First-principles data

According to PBEsol, trigonal Al1 As3 Bi3 In5 [P3m1, #156] (remark: without LO-TO splitting) has a top optical phonon of 334 cm-1.
At the r2SCAN level, rhombohedral As1 Cd1 In1 S1 [R3m, #160] (+0.75% uniaxial strain along [0001]) shows an energy relative to the unstrained cell of 0.342 meV/atom and a uniaxial stress, positive in tension of 0.629 GPa.
According to HSEsol+SOC, trigonal Ag1 Cu1 Pd1 [P3m1, #156] has a volume of 14.3 Å³/atom.
According to PET-OMat-S (machine-learned potential), orthorhombic C4 V3 Zr1 [Pmm2, #25] (remark: doubtful: it relaxed to a cell whose proportions differ from the given one's by over 8%) has a shear modulus (Hill average) of 31.97 GPa, a Young's modulus (Hill average) of 89.59 GPa, a Poisson's ratio (Hill average) of 0.401, a longitudinal speed of sound in a polycrystal of 6.304 km/s, a transverse speed of sound in a polycrystal of 2.563 km/s and an elastic Debye temperature of 372.7 K.